Simulation summary

With a model fitted to full electron-phonon transport (PBEsol, on bands fitted to HSE06's), we obtain for corundum-type In2O3 (R-3c) (carriers: electrons) a peak directionally averaged thermoelectric power factor for electrons, predicted by a model fit to full matrix elements of 4.8 μW/(cm K²).